Formula; Symmetry; System; Functional; Remark; Result
ordered Cd0.5Hg0.5CN2; P-3m1; superlattice with a 3 + 3 repeat; r²SCAN; -; directional harmonic mean hole mass ⟨1/m_h*⟩⁻¹ 1.541 mₑ
FeMnWMoV4; Pm; superlattice with a 2 + 2 repeat; PBEsol; doubtful: the k-mesh, or the interpolation on it, may be too coarse; max. atomic spin moment m_s 0.147 Bohr magnetons